First-principles data

Zr2TaGe6 (space group C222) / TPSS (remark: doubtful: it includes the strain energy of another functional's geometry) / energy of mixing from ZrGe2 and TaGe2 in the P6222 structure -9.624 meV/atom